First-principles data

Within DFT (r2SCAN), the (0001) surface of Bi2S (P-3m1) is found to have a surface energy σ of 0.04 J/m2. Within DFT (r2SCAN), the PtIn2(1 1 0) surface (Fm-3m) is found to have a surface energy σ of 0.97 J/m2. the Pt3Te8(01-12) surface (P-3m1) was studied in DFT (r2SCAN) (remark: perhaps lowered by a distortion), where its surface energy σ equals 0.31 J/m2. The (001) surface of InSb-IV (Cmcm) was studied in RPBE, where its surface energy σ equals 0.14 J/m2. The (100) surface of Ti3N4 (Pm-3m) was studied in DFT (r2SCAN), where its surface energy σ equals 0.96 J/m2. the AgBi3(0 1 1) surface (Imm2) was studied in r2SCAN+rVV10, where its surface energy σ equals 0.45 J/m2. Within DFT (r2SCAN), the Th3CO4(10-14) surface (R-3m) is found to have a surface energy σ of 0.96 J/m2. The (011) surface of Li12Al13O26 (P1) was studied in DFT (r2SCAN) (remark: may be polar), where its surface energy σ equals 1.25 J/m2. the LiBa2HgPSF2(1 2 0) surface (P2221) was studied in DFT (r2SCAN), where its surface energy σ equals 0.52 J/m2. Within DFT (r2SCAN), the NiPtCuIn(0 1 1) surface (Pmmm) (spin-paired calculation) is found to have a surface energy σ of 1.55 J/m2. Within DFT (r2SCAN), the (010) surface of BaTiW29Al4Ge2B32 (P2/m) is found to have a surface energy σ of 0.86 J/m2. Within DFT (r2SCAN), the Mn4ScN5(3 1 0) surface (I4/m) is found to have a surface energy σ of 0.99 J/m2. the TbLu3Fe4Si8(2 0 -1) surface (Pm) (spin-paired calculation) was studied in DFT (r2SCAN), where its surface energy σ equals 1.81 J/m2. the LuSc2WRu4(2 1 1) surface (P4/mmm) was studied in DFT (r2SCAN), where its surface energy σ equals 2.45 J/m2. Within r2SCAN+rVV10, the (101) surface of Li2MgSnSe4 (I-4) (remark: may be polar) is found to have a surface energy σ of 0.59 J/m2. Within r2SCAN+rVV10, the (001) surface of LaVO4 (I41/a) is found to have a surface energy σ of 0.90 J/m2.